We ran LDA on a neutral Zn-on-Sb antisite (ZnSb) (5-fold site) in Ti₂ZnSb₃ [P4̄m2] (supercell size: 24 atoms) and found that its DOS near EF (about ±0.4 eV) is 0.709 states/eV per atom. When a (001) slab of VAlF₅ [Immm] (7.6 Å thick film) is calculated with HSE06, the surface energy per unit area is 0.9 J m⁻². When a neutral Li-on-Ni antisite (LiNi) in Li₃SbNi₂O₆ [C2/m] (supercell size: 36 atoms) is calculated with r2SCAN+rVV10, the M_tot per cell is 9 μB and the largest local spin magnetic moment μ_spin is 1.661 μB. When Mn₃CuO₄ [Fmmm] is calculated with PBEsol, the DOS near EF (about ±0.4 eV) is 0.447 states/eV per atom, the degree of spin polarisation around EF is -39.35 % and the largest local spin magnetic moment μ_spin is 2.908 μB. We ran GAM on Ir substituting for Si (IrSi) in γ-dimagnesium silicate (site fraction 1/4) (remark: doubtful: it includes the strain energy of another functional's geometry) and found that its substitution energy is 9.1 eV. We ran PET-OMat-S (machine-learned potential) on Co₃Ga₄ [R3̄m] and found that its cell volume per atom is 13 Å^3/atom. When LiCdInTe₃ [P1] is calculated with r2SCAN, the bulk modulus K is 29 GPa. When a neutral Ge-on-Si antisite (GeSi) in Sn₂GeSi [P6₃mc] (32-atom cell, μi = μi(pure element)) is calculated with PET-MAD-S 1.6 (machine-learned potential), the energy of formation is -0.3 eV. We ran PBEsol+D3(BJ) on a (010) slab of CdZn₂S₃ [Cc] (17.6 Å thick film) (remark: doubtful: it includes the strain energy of another functional's geometry) and found that its surface energy per unit area is 0.8 J m⁻². When the (10-10) surface of TiPdAl [P63/mmc] (11.5 Å film) is calculated with MS-B86bl, the work function φ is 4.7 eV. When Y₈Ge₅Sn [I4̄] is calculated with r2SCAN, the DOS near EF (about ±0.4 eV) is 0.384 states/eV per atom. We ran r2SCAN on the (010) surface of Nb3MoRu [Cmcm] (16.1 Å film) and found that its work function φ is 4.0 eV. We ran PBEsol on a neutral Sb vacancy (VSb) in ScSbO₄ [I4₁md] (supercell size: 24 atoms) and found that its M_tot per cell is 5 μB and its largest local spin magnetic moment μ_spin is 0.906 μB. When MgHg₂STeSe [Cm] is calculated with LDA, the calculated Eg is 0.0 eV. We ran LDA on Ge substituting for As (GeAs) (site 1 of 4) in In₇GaAs₄Sb₄ [Pm] (site fraction 1/8) (remark: doubtful: it includes the strain energy of another functional's geometry) and found that its substitution energy is 0.7 eV. We ran PBEsol on SnGe₃STe₂Se [P1] and found that its elastic Debye temperature θD is 244.7 K.